Simulation summary

A neutral lanthanum self-interstitial (La_i) in tetragonal FeLaSi (P4/nmm) (24-atom supercell, referenced to the pure elements) was studied in DFT-PBEsol (remark: doubtful), where its defect formation enthalpy ΔHf equals 2.51 eV. Within DFT-PBEsol, chlorine substituting for nitrogen (ClN) (site 1 of 3) in rhombohedral Hf2Ti3C2N3 (R3m) (doped with 11.1% chlorine) is found to have a cell length a of 3.143 angstrom, a length of lattice vector c of 38.16 angstrom, a ⟨d⟩ from the doped site to its 6 NNs of 2.454 angstrom and a ΔV/V (per-atom volumes) of 4.012 %. monoclinic ordered InP0.6As0.4 (Cm) was studied in DFT-r2SCAN (remark: doubtful: it includes the strain energy of another functional's geometry), where its formation energy from the elements equals -0.38 eV/atom. Within DFT-PBE, the (100) surface plane of orthorhombic WVN2 (Imm2) (thickness t = 7.1 Å) is found to have an electron work function of 4.49 eV.